Calculated properties

compound	case	functional	remark	isotropic ²⁹Si hyperfine coupling a [MHz]	axial ²⁹Si hyperfine coupling b (A∥ = a + 2b) [MHz]
c-Si	substitutional palladium dopant (PdSi), charge +1, spin 1/2, about C3v symmetry, nucleus: Si with 3 Si at 2.34 to 2.38 Å and 1 Pd at 2.38 Å, 3.99 Å from the atom with the most spin, mean of 3 alike	PBEsol on HSE06 geometries	rough, as it's sensitive to the k-mesh; the isotropic part lacks core polarization	-10.6	-3.31